Computed values

| compound | case | theory | remark | result |
|---|---|---|---|---|
| the reaction RuO(chd)* → Ru(chd)* + O* on Ru(10-11) | chd: 1,3-cyclohexadiene | RPBE//rev-vdW-DF2 | - | forward activation barrier from the adsorbed reactant 0.10 eV |
| dissociation of adsorbed CH2CH into adsorbed CH2C and H on Mo(110) | - | RPBE//rev-vdW-DF2 | - | forward activation barrier from the adsorbed reactant 0.69 eV |
| the reaction SiClF* → SiCl* + F* on Si-terminated C54-TiSi2(111) precovered with 17.6 Si per nm² | 1.36 nm² cell | rev-vdW-DF2 | this method missed its lab check on clean surfaces' barriers; the surface itself rearranges; the layer rearranges into a lower form than its reference; the layer has a lower arrangement that the search missed; the search may have missed a lower arrangement of the layer | forward activation barrier from the adsorbed reactant 1.06 eV |
| H2* → 2 H* on EtCp-precovered Ir(111) (2.5 EtCp/nm²) | A = 1.61 nm² | r2SCAN+rVV10//rev-vdW-DF2 | the same calculation in rev-vdW-DF2 missed its lab check on clean surfaces' barriers; it may split as it lands; the saddle is mainly another motion than the bond's breaking | forward activation barrier from the adsorbed reactant 0.33 eV |
| reaction Ta(HF)N* → TaN* + HF* on N-terminated ε-TaN(10-11) | - | optB88-vdW//rev-vdW-DF2 | the same calculation in rev-vdW-DF2 missed its lab check; a reactant or product has no intact minimum | forward activation barrier from the adsorbed reactant 0.32 eV |
| RhCl* → Rh* + Cl* on Rh(211) | - | rev-vdW-DF2 | this method missed its lab check | forward activation barrier from the adsorbed reactant 0.23 eV |
| elementary step Co(C2H5)Cl* → Co(C2H4)Cl* + H* at the Al/Co-terminated (110) surface of CoAl | - | r2SCAN+rVV10//rev-vdW-DF2 | the same calculation in rev-vdW-DF2 missed its lab check; the energy of spin polarization is rev-vdW-DF2's; the program warned about an electronic state; may be too high, as its change with spin is borrowed; the barrier may be too low, as DFT didn't follow the whole path; the slab's lower magnetic state isn't used | forward activation barrier from the adsorbed reactant 0.15 eV |
| Al(N(CH3)2)Br2(ad) dissociation to Al(N(CH3)2)Br(ad) + Br(ad) over Al3Ta(110) (Al termination) | - | RPBE//rev-vdW-DF2 | - | forward activation barrier from the adsorbed reactant 0.44 eV; transition-state energy referenced to the vapour-phase reactant -1.11 eV |
| reaction Cu(CH3C(O)CHC(CH2)O)(acac)* → Cu(acac)* + CH3C(O)CHC(CH2)O* on Al-terminated θ-CuAl2(001) | acac: acetylacetonate | rev-vdW-DF2 | this method missed its lab check; the surface itself rearranges; a bond is so stretched that an adsorbate may be little more than its pieces | forward activation barrier from the adsorbed reactant 0.46 eV |
| the reaction MoO(OH)Cl2* → MoO2Cl2* + H* on Si-terminated tetragonal MoSi2(112) | - | RPBE//rev-vdW-DF2 | - | forward activation barrier from the adsorbed reactant 1.37 eV |
| reaction Al(acac)(CH3)* → Al(acac)* + CH3* on Ni(111) | acac: acetylacetonate | optB88-vdW//rev-vdW-DF2 | the same calculation in rev-vdW-DF2 missed its lab check; the barrier may be too low, as DFT didn't follow the whole path | forward activation barrier from the adsorbed reactant 0.94 eV |
| reaction Ru(tmm)(CO)* → Ru(CO)* + tmm* on Ru/Si-terminated CsCl-type RuSi(110) | tmm: trimethylenemethane | rev-vdW-DF2 | this method missed its lab check; the barrier may be too low, as DFT didn't follow the whole path; DFT didn't follow the whole path | forward activation barrier from the adsorbed reactant 1.80 eV |
| reaction SiN(CH3)2(a) → N(CH3)2(a) + Si(a) on TaSi2(10-12) (Si termination) | - | optB88-vdW//rev-vdW-DF2 | the same calculation in rev-vdW-DF2 missed its lab check | forward activation barrier from the adsorbed reactant 0.75 eV |
| the reaction Si(CH3)2(N(C(CH3)(NCH3))(CH3))* → Me-amd* + Si(CH3)2* on Cu(111) | Me-amd: N,N'-dimethylacetamidinate | rev-vdW-DF2 | this method missed its lab check | forward activation barrier from the adsorbed reactant 0.64 eV |
| SiCl3(a) → SiCl2(a) + Cl(a) on the Si-terminated (112) face of the tetragonal polymorph of WSi2 | - | rev-vdW-DF2 | this method missed its lab check | forward activation barrier from the adsorbed reactant 0.23 eV |